Computed values

crystal, symmetry, method, result
TiCaSiO5, C2/c, r²SCAN, rms displacement u_rms of Ca along [100] at T = 298 K 0.104 angstrom; rms vibrational amplitude of Ca in the b direction at 298 K 0.068 angstrom; rms thermal displacement of Ca atoms parallel to c at 298 K 0.150 angstrom; rms displacement u_rms of Ti along [100] at T = 298 K 0.067 angstrom; rms vibrational amplitude of Ti in the b direction at 298 K 0.071 angstrom; rms thermal displacement of Ti atoms parallel to c at 298 K 0.077 angstrom
NbGa3Sr3Si2O14, P321, r²SCAN, rms thermal displacement of Si atoms parallel to c at 298 K 0.071 angstrom; root-mean-square displacement of silicon perpendicular to the c axis at 298 K 0.073 angstrom; rms thermal displacement of O atoms parallel to c at 298 K 0.090 angstrom; root-mean-square displacement of oxygen perpendicular to the c axis at 298 K 0.100 angstrom
MnZrP, Pnma, r²SCAN, rms displacement u_rms of Zr along [100] at T = 298 K 0.057 angstrom; rms vibrational amplitude of Zr in the b direction at 298 K 0.057 angstrom; rms thermal displacement of Zr atoms parallel to c at 298 K 0.057 angstrom; rms displacement u_rms of Mn along [100] at T = 298 K 0.061 angstrom; rms vibrational amplitude of Mn in the b direction at 298 K 0.067 angstrom; rms thermal displacement of Mn atoms parallel to c at 298 K 0.060 angstrom
Be3(PO4)2·2H2O, C2/c, r²SCAN, rms displacement u_rms of P along [100] at T = 298 K 0.072 angstrom; rms vibrational amplitude of P in the b direction at 298 K 0.069 angstrom; rms thermal displacement of P atoms parallel to c at 298 K 0.072 angstrom; rms displacement u_rms of O along [100] at T = 298 K 0.099 angstrom; rms vibrational amplitude of O in the b direction at 298 K 0.099 angstrom; rms thermal displacement of O atoms parallel to c at 298 K 0.103 angstrom
Ca2ZnPN, P21/m, r²SCAN, rms displacement u_rms of P along [100] at T = 298 K 0.090 angstrom; rms vibrational amplitude of P in the b direction at 298 K 0.076 angstrom; rms thermal displacement of P atoms parallel to c at 298 K 0.106 angstrom; rms displacement u_rms of N along [100] at T = 298 K 0.079 angstrom; rms vibrational amplitude of N in the b direction at 298 K 0.087 angstrom; rms thermal displacement of N atoms parallel to c at 298 K 0.095 angstrom
ZrScAgSe4, Imma, r²SCAN+rVV10, rms displacement u_rms of Ag along [100] at T = 298 K 0.124 angstrom; rms vibrational amplitude of Ag in the b direction at 298 K 0.138 angstrom; rms thermal displacement of Ag atoms parallel to c at 298 K 0.129 angstrom; rms displacement u_rms of Sc along [100] at T = 298 K 0.116 angstrom; rms vibrational amplitude of Sc in the b direction at 298 K 0.111 angstrom; rms thermal displacement of Sc atoms parallel to c at 298 K 0.111 angstrom
Ca2LiSiN3, P2_1/c, r²SCAN, rms displacement u_rms of Li along [100] at T = 298 K 0.143 angstrom; rms vibrational amplitude of Li in the b direction at 298 K 0.105 angstrom; rms thermal displacement of Li atoms parallel to c at 298 K 0.093 angstrom; rms displacement u_rms of Ca along [100] at T = 298 K 0.084 angstrom; rms vibrational amplitude of Ca in the b direction at 298 K 0.086 angstrom; rms thermal displacement of Ca atoms parallel to c at 298 K 0.094 angstrom
MoAlInO6, P4_2nm, r²SCAN, rms thermal displacement of In atoms parallel to c at 298 K 0.056 angstrom; root-mean-square displacement of indium perpendicular to the c axis at 298 K 0.071 angstrom; rms thermal displacement of Al atoms parallel to c at 298 K 0.058 angstrom; root-mean-square displacement of aluminum perpendicular to the c axis at 298 K 0.068 angstrom; rms thermal displacement of Mo atoms parallel to c at 298 K 0.049 angstrom; root-mean-square displacement of molybdenum perpendicular to the c axis at 298 K 0.057 angstrom
CrLa2SbO7, Imma, r²SCAN+U, rms displacement u_rms of Sb along [100] at T = 298 K 0.050 angstrom; rms vibrational amplitude of Sb in the b direction at 298 K 0.051 angstrom; rms thermal displacement of Sb atoms parallel to c at 298 K 0.051 angstrom; rms displacement u_rms of O along [100] at T = 298 K 0.074 angstrom; rms vibrational amplitude of O in the b direction at 298 K 0.075 angstrom; rms thermal displacement of O atoms parallel to c at 298 K 0.075 angstrom
TiCsI3, C2/c, r²SCAN+U+rVV10, rms displacement u_rms of I along [100] at T = 298 K 0.163 angstrom; rms vibrational amplitude of I in the b direction at 298 K 0.161 angstrom; rms thermal displacement of I atoms parallel to c at 298 K 0.182 angstrom
CoO, R-3m, r²SCAN+U, rms thermal displacement of Co atoms parallel to c at 298 K 0.069 angstrom; root-mean-square displacement of cobalt perpendicular to the c axis at 298 K 0.066 angstrom; rms thermal displacement of O atoms parallel to c at 298 K 0.075 angstrom; root-mean-square displacement of oxygen perpendicular to the c axis at 298 K 0.075 angstrom
PtCaO3, Pnma, r²SCAN, rms displacement u_rms of Ca along [100] at T = 298 K 0.071 angstrom; rms vibrational amplitude of Ca in the b direction at 298 K 0.082 angstrom; rms thermal displacement of Ca atoms parallel to c at 298 K 0.077 angstrom; rms displacement u_rms of Pt along [100] at T = 298 K 0.049 angstrom; rms vibrational amplitude of Pt in the b direction at 298 K 0.051 angstrom; rms thermal displacement of Pt atoms parallel to c at 298 K 0.053 angstrom
AlCr2TiC2, P6_3/mmc, r²SCAN, rms thermal displacement of C atoms parallel to c at 298 K 0.062 angstrom; root-mean-square displacement of carbon perpendicular to the c axis at 298 K 0.058 angstrom
Cu2BS3, Cc, r²SCAN, rms displacement u_rms of Cu along [100] at T = 298 K 0.102 angstrom; rms vibrational amplitude of Cu in the b direction at 298 K 0.094 angstrom; rms thermal displacement of Cu atoms parallel to c at 298 K 0.099 angstrom; rms displacement u_rms of B along [100] at T = 298 K 0.082 angstrom; rms vibrational amplitude of B in the b direction at 298 K 0.081 angstrom; rms thermal displacement of B atoms parallel to c at 298 K 0.085 angstrom
PbOHI, Pnma, r²SCAN, rms displacement u_rms of Pb along [100] at T = 298 K 0.159 angstrom; rms vibrational amplitude of Pb in the b direction at 298 K 0.140 angstrom; rms thermal displacement of Pb atoms parallel to c at 298 K 0.174 angstrom; rms displacement u_rms of O along [100] at T = 298 K 0.139 angstrom; rms vibrational amplitude of O in the b direction at 298 K 0.123 angstrom; rms thermal displacement of O atoms parallel to c at 298 K 0.154 angstrom
Ba3Co(CN)3, P63/m, r²SCAN, rms thermal displacement of Ba atoms parallel to c at 298 K 0.094 angstrom; root-mean-square displacement of barium perpendicular to the c axis at 298 K 0.112 angstrom; rms thermal displacement of Co atoms parallel to c at 298 K 0.099 angstrom; root-mean-square displacement of cobalt perpendicular to the c axis at 298 K 0.091 angstrom; rms thermal displacement of C atoms parallel to c at 298 K 0.098 angstrom; root-mean-square displacement of carbon perpendicular to the c axis at 298 K 0.099 angstrom